Crystal	System	Method	Remark	Result
2H-MoS2:Si (P63/mmc, [Si] = 7.7×10²⁰ cm⁻³, 2.08% of S sites)	neutral dopants periodically arranged in the layered bulk, cell fixed to the undoped r2SCAN+rVV10 one, spin-orbit interaction omitted	HSE06 on r²SCAN+rVV10 geometries	not checked against measurements; the valence band edge is ill-defined	shift on doping of the lowest level into which the valence band edge splits -0.171 eV; spectral weight of the lowest level into which the valence band edge splits 66 %; shift on doping of the second-lowest level into which the valence band edge splits 0.671 eV; spectral weight of the second-lowest level into which the valence band edge splits 31 %
bromine-doped In2O3 (Ia-3) with [Br_O] = 1.9×10²¹ cm⁻³ (4.17% of that sublattice)	non-SOC calculation, ordered array of neutral impurities, host at its undoped r2SCAN lattice constants	TASK on r²SCAN geometries	not checked against measurements	shift on doping of the lowest level into which the valence band edge splits -0.080 eV; spectral weight of the lowest level into which the valence band edge splits 9 %; shift on doping of the second-lowest level into which the valence band edge splits -0.027 eV; spectral weight of the second-lowest level into which the valence band edge splits 62 %; shift on doping of the third-lowest level into which the valence band edge splits 0.083 eV; spectral weight of the third-lowest level into which the valence band edge splits 8 %
MgZnO2 (Pmc21) with 12.5% of the Zn sites occupied by Ga (2.6×10²¹ cm⁻³)	ordered alloy, periodically repeated neutral dopants, lattice constants fixed at the undoped r2SCAN values, no SOC	LAK on r²SCAN geometries	not checked against measurements	shift on doping of the lowest level into which the valence band edge splits -0.481 eV; spectral weight of the lowest level into which the valence band edge splits 10 %; shift on doping of the second-lowest level into which the valence band edge splits -0.066 eV; spectral weight of the second-lowest level into which the valence band edge splits 78 %
Cd-doped 4H-SiC (P6₃mc, 3.0×10²¹ cm⁻³, 6.25% of Si sites substituted)	charge-neutral periodic doping, hexagonal site bonded to 4 carbon atoms, cell fixed to the undoped r2SCAN lattice, dopant site symmetry 3m, no spin-orbit interaction	LAK on r²SCAN geometries	not checked against measurements; another form is close in energy, and other methods may prefer it; the valence band edge is ill-defined	shift on doping of the lowest level into which the valence band edge splits (majority spin) -0.233 eV; spectral weight of the lowest level into which the valence band edge splits (majority spin) 68 %; shift on doping of the second-lowest level into which the valence band edge splits (majority spin) 1.034 eV; spectral weight of the second-lowest level into which the valence band edge splits (majority spin) 20 %
cubic BN (F-43m) with Ge at 3.12% of the N positions and a dopant density of 2.7 × 10²¹ /cm³	ordered neutral dopants, r2SCAN lattice parameters of the pristine host, site symmetry 3m, spin-orbit coupling neglected	TASK on r²SCAN geometries	not checked against measurements; another form is close in energy, and other methods may prefer it	shift on doping of the lowest level into which the valence band edge splits (majority spin) -0.440 eV; spectral weight of the lowest level into which the valence band edge splits (majority spin) 72 %; shift on doping of the second-lowest level into which the valence band edge splits (majority spin) 1.790 eV; spectral weight of the second-lowest level into which the valence band edge splits (majority spin) 9 %; shift on doping of the third-lowest level into which the valence band edge splits (majority spin) 1.877 eV; spectral weight of the third-lowest level into which the valence band edge splits (majority spin) 15 %
Si3Ge (P-4m2) with Tl on 3.12% of the Ge sites (3.8×10²⁰ cm⁻³)	ordered alloy, periodic array of neutral dopants, at the undoped r2SCAN lattice, no spin-orbit coupling	TASK on r²SCAN geometries	not checked against measurements	shift on doping of the lowest level into which the valence band edge splits -0.426 eV; spectral weight of the lowest level into which the valence band edge splits 19 %; shift on doping of the second-lowest level into which the valence band edge splits 0.169 eV; spectral weight of the second-lowest level into which the valence band edge splits 80 %
2H-MoS2:Os (P63/mmc, [Os] = 7.7×10²⁰ cm⁻³, 4.17% of Mo sites)	bulk layered material, dopants in the neutral charge state, periodically repeated, pristine-host r2SCAN+rVV10 cell, C2v (mm2) point symmetry at the dopant site, without SOC	LAK on r²SCAN+rVV10 geometries	not checked against measurements	shift on doping of the lowest level into which the valence band edge splits -0.078 eV; spectral weight of the lowest level into which the valence band edge splits 85 %; shift on doping of the second-lowest level into which the valence band edge splits 0.172 eV; spectral weight of the second-lowest level into which the valence band edge splits 12 %
crystalline silicon (Fd-3m) with 7.7×10²⁰ cm⁻³ of oxygen impurities occupying 1.56% of the lattice sites	non-SOC calculation, ordered array of charge-neutral dopants, local symmetry C2v, undoped lattice constants from r2SCAN	TASK on r²SCAN geometries	not checked against measurements	shift on doping of the lowest level into which the valence band edge splits -0.176 eV; spectral weight of the lowest level into which the valence band edge splits 51 %; shift on doping of the second-lowest level into which the valence band edge splits 0.038 eV; spectral weight of the second-lowest level into which the valence band edge splits 30 %; shift on doping of the third-lowest level into which the valence band edge splits 0.845 eV; spectral weight of the third-lowest level into which the valence band edge splits 10 %